{"compound": "InHf4S8", "space_group": "R-3m, rhombohedral", "method": "r2SCAN+rVV10", "single-crystal elastic constant C11 [GPa]": 121, "single-crystal elastic constant C12 [GPa]": 22.0, "single-crystal elastic constant C13 [GPa]": 2.8, "single-crystal elastic constant C33 [GPa]": 21.3, "single-crystal elastic constant C44 [GPa]": 10.5, "single-crystal elastic constant C14 [GPa]": -3.9}
{"compound": "CuSbS", "space_group": "Pmn21, orthorhombic", "method": "r2SCAN", "single-crystal elastic constant C44 [GPa]": 36.8, "single-crystal elastic constant C55 [GPa]": 25.9, "single-crystal elastic constant C66 [GPa]": 16.7}
{"compound": "CoSnF4", "space_group": "P-1, triclinic", "method": "r2SCAN+U", "single-crystal elastic constant C11 [GPa]": 66.1, "single-crystal elastic constant C12 [GPa]": 20.7, "single-crystal elastic constant C13 [GPa]": 16.0, "single-crystal elastic constant C22 [GPa]": 75.5, "single-crystal elastic constant C23 [GPa]": 15.0, "single-crystal elastic constant C33 [GPa]": 64.6}
{"compound": "K2SnS3", "space_group": "P-1", "method": "r2SCAN+rVV10", "single-crystal elastic constant C24 [GPa]": 8.1, "single-crystal elastic constant C25 [GPa]": -1.1, "single-crystal elastic constant C26 [GPa]": -0.2, "single-crystal elastic constant C34 [GPa]": -1.2, "single-crystal elastic constant C35 [GPa]": 0.9, "single-crystal elastic constant C36 [GPa]": 0.4}